With DFT-r2SCAN, we obtain for Ca3ScRhO6 in R-3c (at 300 K) a median phonon group velocity (heat-carrying modes, κ$_{max}$ direction) of 3.1 km/s and a median lifetime of heat-carrying phonons along the direction of highest thermal conductivity of 3.2 ps.
With r2SCAN and r2SCAN+rVV10, we obtain for cubic sodium tetraselenoantimonate (remark: signs depend on the cell's orientation) an electro-optic coefficient r$_{41}$ of -5.29 pm/V.
Calculations on Ag1 Co1 F6 Rh1 in P312 (temp. 600 K) with r2SCAN+U yield a median speed of heat-carrying phonons along the lowest-κ direction of 1.2 km/s and a median τ$_{ph}$ (heat carriers, lowest-κ direction) of 2.4 ps.
Calculations on Fe1 Nb1 Te3 in P2$_{1}$/m with r2SCAN+rVV10 yield a √⟨u_a²⟩ of Te at 298 K of 0.101 Å, an rms displacement of Te along the b axis at 298 K of 0.093 Å and a Te c-axis RMS displacement at 298 K of 0.099 Å.